r²SCAN+rVV10 run on VTc2O8 [C2/m] finished: density = 3.90 g/cm³, energy above competing phases = 74 meV/atom, cohesive energy = 5.50 eV/atom
PBE run on Li4V2O7 [C2/m] finished: formation energy = -2.39 eV per atom
HSE06+D3 run on Cs4BiBr3 [C2/m] finished: volume = 39.9 Å³ per atom
r2SCAN run on NiVReO6 [P42nm] finished: volume = 10.2 Å³ per atom
HSE06 run on double perovskite Cs2AgScBr6 finished: calculated band gap = 4.13 eV
the RPA on formation and cohesion (on PBEsol's orbitals) run on anti-Ruddlesden–Popper Ca4As2O [I4/mmm] finished: formation energy by the RPA = -1.86 eV per atom, cohesive energy by the RPA = 3.87 eV per atom
DD-r²SCANH with spin-orbit coupling run on Te3SeO8 [P-1] finished: calculated band gap = 4.60 eV
r2SCAN run on Ba2AlUO6 [Fm-3m] finished: largest atomic moment = 0.88 μB, magnetisation = 0.00 T, lead of parallel spins over the best other order = 0.0 meV per magnetic atom